Sc$_2$Rh$_4$Cu$_2$B in I4/mmm, neutral antisite scandium on the copper sublattice (Sc$_{Cu}$), periodic cell with 36 atoms by r²SCAN → mean outward NN displacement Δr around the defect 0.161 Å, maximum atomic displacement in the host lattice 0.161 Å
ordered BaMg$_{0.5}$Zn$_{1.5}$Al$_2$ in P-4m2, neutral zinc vacancy defect (Vac$_{Zn}$) (5-fold site), periodic cell with 30 atoms by r²SCAN → mean outward NN displacement Δr around the defect 0.191 Å, maximum atomic displacement in the host lattice 0.761 Å
La$_3$AuAl$_3$Si$_2$ in P31m, neutral antisite lanthanum on the aluminum sublattice (La$_{Al}$), periodic cell with 27 atoms by r²SCAN → mean outward NN displacement Δr around the defect 0.170 Å, maximum atomic displacement in the host lattice 0.241 Å
Ba$_7$BiSb$_2$O$_2$ in I4/mmm, neutral antimony vacancy defect (Vac$_{Sb}$), periodic cell with 24 atoms by r²SCAN → mean outward NN displacement Δr around the defect -0.057 Å, maximum atomic displacement in the host lattice 0.434 Å
Sr$_3$PtGa$_3$Ge$_2$ in P31m, neutral germanium vacancy defect (Vac$_{Ge}$), periodic cell with 27 atoms by r²SCAN → mean outward NN displacement Δr around the defect 0.000 Å, maximum atomic displacement in the host lattice 0.230 Å
Ni3Cu in Cmmm, neutral Cu vacancy, 32-atom cell by PBEsol → mean outward NN displacement Δr around the defect -0.040 Å, maximum atomic displacement in the host lattice 0.057 Å
Ba$_2$TiNbO$_6$ in Fm-3m, neutral niobium vacancy defect (Vac$_{Nb}$), periodic cell with 40 atoms by r²SCAN → mean outward NN displacement Δr around the defect 0.190 Å, maximum atomic displacement in the host lattice 0.216 Å
Ca2PtPd3Al4 in P-4m2, neutral Al vacancy (site 3 of 3), 30-atom cell by r²SCAN → mean outward NN displacement Δr around the defect -0.224 Å, maximum atomic displacement in the host lattice 0.428 Å